Within RS-DDH, Mo substituting for Nb in wolframite-type ScNbO4 (P2/c) (1 in 4) is found to have a computed gap between filled and empty levels of 2.424 eV, a net spin moment of the cell of 1 μB and a largest spin moment on one atom of 0.547 μB.

C2F6O6S2Zn (R-3, no. 148) was studied in HSE06+D3, where its computed band gap equals 8.16 eV.

Within DFT (r2SCAN), P on the Zn site (P_Zn) in perovskite GeO3Zn (Pnma, no. 62) (25% P) is found to have a net spin moment of the cell of 1 μB and a largest spin moment on one atom of 0.189 μB.

Na6Ca3Ge3Se2Br16 (P1) (middle pair) was studied in hybrid DFT (HSE06), where its computed widest gap near the Fermi level equals 2.476 eV, its computed gap between filled and empty levels equals 2.476 eV and its interaction energy of the pair (negative for attraction) equals -1.429 eV.

Within DFT (PBEsol), CoSiZr (Pnma, no. 62) is found to have a density of states within about 0.4 eV of the Fermi level of 0.709 states/eV per atom.

Within DFT (PBEsol), a neutral native W interstitial (W_i) in ordered VW0.5Mo0.5S4 (P-6m2, no. 187) (36-atom cell) is found to have a density of states within about 0.4 eV of the Fermi level of 0.322 states/eV per atom, a spin polarisation near the Fermi level of -9.14 %, a net spin moment of the cell of 2.135 μB and a largest spin moment on one atom of 0.826 μB.

Within DFT (PBEsol), CHf2Zn (Cmcm, no. 63) is found to have a formation energy of -0.66 eV per atom.

Within SCAN+rVV10, a nanosheet of Bi5SbSe3Te6 (Cm, no. 8) (1 layer) (remark: doubtful: it includes the strain energy of another functional's geometry) is found to have a formation energy of -0.14 eV per atom.

Within r²SCAN-L, a neutral Au vacancy defect (v_Au) (4-fold site) in AlAu2GaY (P4/nmm, no. 129) (30-atom cell) is found to have a density of states within about 0.4 eV of the Fermi level of 0.478 states/eV per atom.

ClInK6Te4 (P63mc, no. 186) was studied in DFT (r2SCAN), where its formation energy equals -1.34 eV per atom.

Within PET-OMAD-S+D3(BJ) (machine-learned potential), Bi5Sb3S12 (Pm) is found to have a volume of 22.5 Å³ per atom.

A (101) slab of Ir5Pt (P4/mmm, no. 123) (10.6 Å film) was studied in r²SCAN+SOC, where its computed band gap equals 0.00 eV.

The (100) surface of HfCoGe (Pnma) (16.0 Å film) was studied in DFT (r2SCAN), where its surface energy equals 2.30 J/m².

As on the S site (As_S) (next to 4 Mg) in Cd3Mg3S2Se4 (P3m1, no. 156) (1 in 8) was studied in GAM, where its net spin moment of the cell equals 1 μB and its largest spin moment on one atom equals 0.292 μB.

A neutral Br vacancy defect (v_Br) in Br6CrCs2In (Fm-3m, no. 225) (30-atom cell) was studied in hybrid DFT (HSE06) (remark: not the ground state), where its mean outward shift of the defect site's first shell of neighbours equals 0.073 Å and its largest shift of a host atom equals 0.389 Å.

Na on the Ca site (Na_Ca) in titanite-type CaGe2O5 (C2/c, no. 15) (1 in 4) was studied in DFT-LDA, where its net spin moment of the cell equals 0.999 μB and its largest spin moment on one atom equals 0.537 μB.

Within DFT (PBEsol), a (110) slab of Co5Ga4Mn (P4/mmm, no. 123) (4.0 Å film) is found to have a surface energy of 1.97 J/m².

A (001) slab of C2Mo2NbW (P21, no. 4) (18.2 Å film) was studied in DFT (PBEsol), where its work function equals 3.96 eV.

Within hybrid DFT (HSE06), the (100) surface of LaRh2B2N (I4/mmm) (3.9 Å film) is found to have a computed band gap of 0.39 eV.

Within DFT (r2SCAN), a (001) slab of Au3Ga2Y (C2/m, no. 12) (12.7 Å film) is found to have a work function of 3.92 eV.

Within SevenNet-l3i5 (machine-learned potential), Cr2MnV (F-43m, no. 216) is found to have a volume of 11.7 Å³ per atom.

Within DFT (r2SCAN), S on the Br site (S_Br) in BrF4Li (I-4, no. 82) (12.5% S) is found to have a net spin moment of the cell of 1 μB and a largest spin moment on one atom of 0.340 μB.

ordered Cd0.2Hg0.4Zn0.4Se (I-4m2, no. 119) was studied in DFT (r2SCAN), where its hole mass (harmonic mean over directions) equals 0.129 m_e.

A (110) slab of AuGa3Sc4 (P4/mmm, no. 123) (7.1 Å film) was studied in hybrid DFT (HSE06), where its computed band gap equals 0.00 eV.